We ran vdW-DF-cx on Ba2Sr2SbBiO (I4mm) (1/1 SL) and found that its calculated band gap is 0.60 eV.

We ran HSE06 on PrSCl (P4/nmm) and found that its calculated band gap is 1.71 eV.

We ran HSE06 on Y4CdPdAg2 (P4/mmm) (1/1 SL) and found that its calculated band gap is 0.00 eV.

We ran r2SCAN on ScCoBC (Pmm2) (1/1 SL) and found that its calculated band gap is 0.00 eV.

We ran PBEsol on Mg4La6GaSn (Cmmm) (1/1 SL) and found that its calculated band gap is 0.00 eV.

When Co2NiCuIn4 (Pmm2) is calculated with HSE06, the calculated band gap is 0.00 eV.

We ran HSE06 on SnPbTe2 (P4/nmm) (4/4 SL) and found that its calculated band gap is 0.64 eV.

We ran r2SCAN on ScInNb2O8 (P21) (2/2 SL) and found that its calculated band gap is 2.86 eV.

When Ni3Sb (P63/mmc) is calculated with HSE06, the calculated band gap is 0.00 eV.

When CuAgAl2O4 (R-3m) (2/2 SL) is calculated with HSE06, the calculated band gap is 2.32 eV.

When GePoS (P21/m) is calculated with HSE06, the calculated band gap is 0.00 eV.

We ran PBEsol on Sc3CuPt (P2/c) (2 + 2 superlattice) and found that its calculated band gap is 0.00 eV.

When Pt2InGaSi2 (P-4m2) (1 + 1 superlattice) is calculated with LDA, the calculated band gap is 0.00 eV.

When Zr6CN (P312) is calculated with r2SCAN, the calculated band gap is 0.00 eV.

We ran HSE06 on Zr6Ga2CN (C2/m) (1/1 SL) and found that its calculated band gap is 0.00 eV.

We ran BLYP on MoTeSeF (P2/m) (1/1 SL) and found that its calculated band gap is 0.00 eV.